Computed values

compound  symmetry  system  method  d(Ni–Al) of the most stretched bond at tensile strain ε = 0% [Å]  d(Ni–Al) of the most stretched bond at tensile strain ε = 1% [Å]  d(Ni–Al) of the most stretched bond at tensile strain ε = 2.5% [Å]  d(Ni–Al) of the most stretched bond at tensile strain ε = 5% [Å]  d(Ni–Al) of the most stretched bond at tensile strain ε = 6.2% [Å]  d(Ni–Al) of the most stretched bond at tensile strain ε = 7.5% [Å]
intermetallic Ni$_3$Al  Pm$\bar{3}$m  L12, pulled along [110], free to relax laterally and in shear  PBEsol  2.491  2.515  2.553  2.615  2.646  2.677